Simulation summary

We ran HSE on CoGeMgO₄ in Imma (-0.5% biaxial strain parallel to (010)) and found that its calculated E_g (direct) is 3.608 eV and its maximum site-projected spin moment is 2.492 μ_B.
We ran GGA-PBE on Si₃Sn in P4̄m2 (shear strain of +1.8% between the [100] and [001] directions) and found that its calculated E_g (direct) is 0.489 eV.